Calculated properties

When NH₂ adsorbate on the (0001) surface of α-quartz SiO₂ with a geminal silanol coverage of 9.7 per nm² (molecular adsorption, coverage 0.70 nm⁻²) is calculated with HSE06-D3//r2SCAN+rVV10 (remark: the same calculation in r2SCAN+rVV10 missed its lab check), the adsorption energy, negative when adsorption is favourable is -0.41 eV.